Simulation summary

When a neutral Al vacancy (site 3 of 3) in Al₅PtRh₄ [P4/mmm] (40-atom host supercell, chemical potentials taken from the elemental phases) is calculated with DFT-PBEsol, the defect formation energy is 2.76 eV. When Ta₃NbC₂ [C2/m] is calculated with PET-OMAD-S (machine-learned potential), the volume is 13.6 Å³ per atom. When Sn₅InO₃F₃Br₃ [P1] (near configuration) is calculated with DFT-PBEsol, the lattice constant a is 8.061 Å, the lattice constant b is 9.107 Å, the lattice constant c is 8.748 Å and the shortest distance between the two In atoms is 3.569 Å. We ran PBEsol+DMFT on Co substituting for Se in β-InSe [P63/mmc] (25% Co) and found that its largest lasting moment of a d shell in the paramagnet is 0.079 μB and its largest instantaneous moment of a d shell is 1.240 μB. We ran DFT-HSE06 on substitutional As on the P site (site 4 of 4) in GaIn₂BP₄ [Pm] (substituted fraction x = 1/16) and found that its calculated widest gap near the Fermi level is 0.897 eV and its calculated gap between filled and empty levels is 0.897 eV. We ran r2SCAN+SOC on Pd₅Te [C2/m] (remark: doubtful: it includes the strain energy of another functional's geometry) and found that its energy of formation is -0.20 eV per atom. We ran DFT-r2SCAN on a sheet of TiSnPt2Se8 [Cm] (1 layer) and found that its electron affinity is 4.86 eV. When substitutional Sb on the Sn site in WSnAl₂O₈ [Cm] (substituted fraction x = 1/4) is calculated with r2SCAN+D3(BJ)-ATM, the net spin moment of the cell is 0.999 μB and the largest spin moment on one atom is 0.365 μB.